Simulation summary

At the r2SCAN+SOC level, a (11-20) slab of ZrBaP2 (R-3m) (film 7.8 angstroms in thickness) shows an EA of 2.88 eV.
At the TASK level, a free-standing 2D crystal of chlorothiodithiazyl chloride (P2_1) (N = 2 layers) (remark: doubtful) shows an EA of 4.15 eV.
At the HSE06 level, the (010) surface of K2AgVS4 (Fddd) (6.4 Å film) shows an EA of 3.00 eV.
At the LDA level, a (001) slab of BiLaO4 (C2/c) (film 8.3 angstroms in thickness) shows an EA of 5.23 eV.
At the HSE06 level, a free-standing 2D crystal of SrGe2I6 (C2/m) (1L) shows an EA of 3.52 eV.
According to MS-PBEl, a (110) slab of Bi2HgCaBa (Cmc2_1) (film 9.4 angstroms in thickness) has an EA of 3.29 eV.
According to N12, a (11-20) slab of Al2B2P3As (P3m1) (film 8.8 angstroms in thickness) has an EA of 3.90 eV.
According to PBEsol, a free-standing 2D crystal of AgBSe2 has an EA of 4.22 eV.
According to HSE06, a (100) slab of AlAgMg2S4 (I-42m) (film 8.5 angstroms in thickness) has an EA of 4.44 eV.
According to vdW-DF-cx, the (100) surface of Ba2CdB2O6 (C2/m) (4.2 Å film) has an EA of 2.00 eV.
At the PBEsol level, the (100) surface of LiBaGaP2 (C2/m) (10.8 Å film) shows an EA of 2.86 eV.
According to r2SCAN+D3(BJ)-ATM, a (11-20) slab of B5PAs3Sb (R3m) (film 6.8 angstroms in thickness) has an EA of 4.72 eV.
According to HSE06+D3, a sheet of Li2PdBr6 (P-31m) (3 layers) has an EA of 5.61 eV.
According to EV93, a (11-20) slab of HfZnN2 (R-3m) (film 13.2 angstroms in thickness) has an EA of 2.08 eV.
At the MS0 level, the (010) surface of BaAu2SnS4 (I222) (3.8 Å film) shows an EA of 3.63 eV.
At the LDA level, a (100) slab of lithium carbodiimide (I4/mmm) (film 7.3 angstroms in thickness) shows an EA of 1.61 eV.
According to HSEsol, a sheet of HfZrSnS6 has an EA of 5.68 eV.
At the r2SCAN level, the (100) surface of GaAl2AsSb2 (I-4m2) (6.4 Å film) shows an EA of 4.82 eV.
At the HSE06 level, the (010) surface of Cd2HgZn2S5 (Cm) (7.9 Å film) shows an EA of 3.94 eV.
According to HSE06, a (100) film of EuTiO3Cl (about 9 Å thick, with S for the outermost O) has an EA of 5.86 eV.
At the rev-vdW-DF2 level, a (010) slab of KRbC2 (Pnma) (film 14.3 angstroms in thickness) shows an EA of 1.41 eV.
According to HISS, a (010) slab of Cd5S3SeTe (Imm2) (film 4.3 angstroms in thickness) has an EA of 3.33 eV.
At the PBEsol level, a (100) slab of ZnCdMg2O4 (I-42m) (film 4.7 angstroms in thickness) shows an EA of 5.72 eV.
According to r2SCAN+D3(BJ), a free-standing 2D crystal of H4NI (P4/nmm) (N = 2 layers) has an EA of 2.40 eV.